Mg2HfB3 (P-3m1) was studied in r2SCAN, where its density equals 5.58 g/cc, its cohesive energy (E<sub>coh</sub>) equals 5.28 eV atom⁻¹ and its total DOS at the Fermi energy equals 0.169 per eV per atom.
Within r2SCAN, orthorhombic BaCu<sub>3</sub>Al<sub>2</sub> (Cmmm) is found to have a density of 5.72 g/cc, an E<sub>compound</sub> − E<sub>competing</sub> phases of 131 meV per atom, a cohesive energy (E<sub>coh</sub>) of 3.61 eV atom⁻¹ and a total DOS at the Fermi energy of 0.45 per eV per atom.
Within r2SCAN, CdCu2GeSeS3 (Cm) is found to have a density of 4.92 g/cc, an E<sub>compound</sub> − E<sub>competing</sub> phases of 14 meV per atom and a cohesive energy (E<sub>coh</sub>) of 3.51 eV atom⁻¹.
LiAl5Sb5I (Pmn21) was studied in r2SCAN+rVV10, where its density equals 4.10 g/cc, its E<sub>compound</sub> − E<sub>competing</sub> phases equals 25 meV per atom and its cohesive energy (E<sub>coh</sub>) equals 3.38 eV atom⁻¹.
tetragonal HfSiO<sub>4</sub> (I4<sub>1</sub>/amd) was studied in PBEsol, where its density equals 6.95 g/cc and its E<sub>compound</sub> − E<sub>competing</sub> phases equals -36 meV per atom. When it is measured, the density is 7 g/cm³ (tetragonal, 298 K).
Within r2SCAN, monoclinic Ba<sub>6</sub>Lu<sub>2</sub>Al<sub>4</sub>O<sub>15</sub> (P2/c) is found to have a density of 6.05 g/cc, an E<sub>compound</sub> − E<sub>competing</sub> phases of -11 meV per atom and a cohesive energy (E<sub>coh</sub>) of 6.21 eV atom⁻¹.
Ta8Nb8InSe6S (P4mm) was studied in r2SCAN+rVV10, where its density equals 10.55 g/cc, its E<sub>compound</sub> − E<sub>competing</sub> phases equals 21 meV per atom, its cohesive energy (E<sub>coh</sub>) equals 6.51 eV atom⁻¹ and its total DOS at the Fermi energy equals 0.47 per eV per atom.
orthorhombic MoO<sub>2</sub>Cl<sub>2</sub> (Cmc2<sub>1</sub>) was studied in r2SCAN+rVV10, where its density equals 3.24 g/cc, its E<sub>compound</sub> − E<sub>competing</sub> phases equals -38 meV per atom and its cohesive energy (E<sub>coh</sub>) equals 4.53 eV atom⁻¹. Experiment gives MoO2Cl2 (phase not stated) a density of 3.31 g/cm³ (290 K).
Cu2GaAlO4 (C2/m) was studied in r2SCAN, where its density equals 5.73 g/cc, its E<sub>compound</sub> − E<sub>competing</sub> phases equals 9 meV per atom and its cohesive energy (E<sub>coh</sub>) equals 5.07 eV atom⁻¹.
Within r2SCAN, orthorhombic Sr<sub>3</sub>Ti<sub>4</sub>O<sub>11</sub> (Cmmm) is found to have a density of 4.95 g/cc, an E<sub>compound</sub> − E<sub>competing</sub> phases of 28 meV per atom and a cohesive energy (E<sub>coh</sub>) of 6.48 eV atom⁻¹.
Ba3Sc2H6O3 (R-3c) was studied in r2SCAN, where its density equals 4.55 g/cc, its E<sub>compound</sub> − E<sub>competing</sub> phases equals 125 meV per atom and its cohesive energy (E<sub>coh</sub>) equals 4.28 eV atom⁻¹.
TaCu3Po4 (P-43m) was studied in r2SCAN+rVV10, where its density equals 9.14 g/cc and its cohesive energy (E<sub>coh</sub>) equals 3.85 eV atom⁻¹.
tetragonal La<sub>2</sub>RhO<sub>4</sub> (I4/mmm) was studied in r2SCAN, where its density equals 7.30 g/cc, its E<sub>compound</sub> − E<sub>competing</sub> phases equals 270 meV per atom, its cohesive energy (E<sub>coh</sub>) equals 6.14 eV atom⁻¹ and its total DOS at the Fermi energy equals 0.10 per eV per atom.
Within PBEsol, Ni3Si2 (Pnma) is found to have a density of 6.73 g/cc, an E<sub>compound</sub> − E<sub>competing</sub> phases of 44 meV per atom and a total DOS at the Fermi energy of 0.54 per eV per atom. In the lab, Ni3Si2 (orthorhombic, Cmc21) shows a density of 6.71 g/cm³ (calculated from X-ray lattice constants).
monoclinic Lu<sub>2</sub>Si<sub>2</sub>O<sub>7</sub> (C2/m) was studied in r2SCAN, where its density equals 6.24 g/cc, its E<sub>compound</sub> − E<sub>competing</sub> phases equals -20 meV per atom and its cohesive energy (E<sub>coh</sub>) equals 6.93 eV atom⁻¹. In experiments on Lu2Si2O7 (C2/m), the density is 6.23 g/cm³ (thortveitite type, monoclinic).
Within r2SCAN, TlHf2S4 (P21/m) is found to have a density of 6.41 g/cc, an E<sub>compound</sub> − E<sub>competing</sub> phases of 0 meV per atom, a cohesive energy (E<sub>coh</sub>) of 5.36 eV atom⁻¹ and a total DOS at the Fermi energy of 0.34 per eV per atom.
hexagonal LaCuSi (P6<sub>3</sub>/mmc) was studied in r2SCAN, where its density equals 5.93 g/cc, its E<sub>compound</sub> − E<sub>competing</sub> phases equals -41 meV per atom, its cohesive energy (E<sub>coh</sub>) equals 4.83 eV atom⁻¹ and its total DOS at the Fermi energy equals 0.30 per eV per atom.
Within r2SCAN, trigonal CoPt (P-3m1) is found to have a density of 15.69 g/cc, a cohesive energy (E<sub>coh</sub>) of 5.26 eV atom⁻¹ and a total DOS at the Fermi energy of 0.604 per eV per atom. Experiment gives CoPt (P4/mmm) a density of 15.5 g/cm³ (equiatomic permanent-magnet alloy).
Within r2SCAN, rhombohedral AlRhO<sub>3</sub> (R3c) is found to have a density of 6.18 g/cc, an E<sub>compound</sub> − E<sub>competing</sub> phases of 45 meV per atom and a cohesive energy (E<sub>coh</sub>) of 5.59 eV atom⁻¹.
Within r2SCAN, rhombohedral SrRuO<sub>3</sub> (R-3) is found to have a density of 5.74 g/cc, an E<sub>compound</sub> − E<sub>competing</sub> phases of 130 meV per atom and a cohesive energy (E<sub>coh</sub>) of 5.24 eV atom⁻¹. Measurements on SrRuO3 (orthorhombic, Pnma) find a density of 6.484 g/cm³.
V16Cd8C11 (R-3m) was studied in PBEsol, where its density equals 7.29 g/cc, its E<sub>compound</sub> − E<sub>competing</sub> phases equals 27 meV per atom and its total DOS at the Fermi energy equals 0.51 per eV per atom.
Within r2SCAN, tetragonal Hf<sub>2</sub>Ge<sub>2</sub>AsTe (P4mm) is found to have a density of 9.83 g/cc, an E<sub>compound</sub> − E<sub>competing</sub> phases of 50 meV per atom, a cohesive energy (E<sub>coh</sub>) of 4.98 eV atom⁻¹ and a total DOS at the Fermi energy of 0.27 per eV per atom.
Within r2SCAN+rVV10, orthorhombic RbSbS<sub>3</sub> (Pbcm) is found to have a density of 3.31 g/cc, an E<sub>compound</sub> − E<sub>competing</sub> phases of 100 meV per atom and a cohesive energy (E<sub>coh</sub>) of 3.17 eV atom⁻¹.
tetragonal Li<sub>31</sub>MnO<sub>8</sub>Cl<sub>16</sub> (P4mm) was studied in r2SCAN, where its density equals 2.10 g/cc and its cohesive energy (E<sub>coh</sub>) equals 3.65 eV atom⁻¹.